{"compound": "MgGa2TeSe3", "space_group": "P1", "method": "PBEsol", "Se–neighbour distance averaged over the 3 closest atoms [Å]": 2.483}